Compound & Space group & System & Method & Remark & Result \\
\hline
GaInZnO4 & R3m & vacant In lattice site, ordered model, q = -3 & DFT-r2SCAN & a lower structure may have been missed; this charge state may not be the stable one & oxygen–vacancy separation for the 3 closest oxygen atoms 2.45 angstrom; vacancy–O distance (4th–6th nearest O atoms) 2.49 angstrom \\
monoclinic ZrO2 & P21/c & vacancy on O's site, fourfold O site, charge +2 & DFT-HSE06 & a lower structure may have been missed; this charge state may not be the stable one & d(vac–O) for the 4th nearest O atom 2.47 angstrom \\